Task: estimate the PBEsol result for ordered Sn0.5Ge0.5Te (Pmn21, #31) (at 4 GPa).
Answer: density of states at the Fermi level 0.075 states/eV per atom

Q: What does MACE-MPA-0 (machine-learned potential) give for ordered Cd0.25Mg0.75O (Pm, #6)?
A: The bulk modulus is 97 GPa.

Task: estimate the SevenNet-0 (machine-learned potential) result for Ni3PdGe4 (Pm, #6).
Answer: lowest optical phonon at the zone centre (negative if imaginary) 64.27 cm⁻¹

Q: What does GFN1-xTB (tight binding) give for an atomically thin sheet of ZrSe2 (zirconium diselenide) (+6% uniaxial strain in its plane, at right angles to a shortest lattice vector) (remark: without LO-TO splitting)?
A: The highest zone-center phonon is 197 cm⁻¹.